Calculated properties

Compound	Space group	System	Functional	Remark	Result
3C-SiC	F-43m	Y on C's site	r2SCAN	-	shortest Y–Si bond length, q = 0 2.45 Å; Y displacement from the ideal lattice site, charge state 0 0.95 Å
GeSi3	P-4m2	Y on Ge's site, an ordered alloy	DD-RSH-CAM	this charge state isn't settled	shortest Y–Si bond length, q = +1 2.70 Å; Y displacement from the ideal lattice site, charge state +1 0.95 Å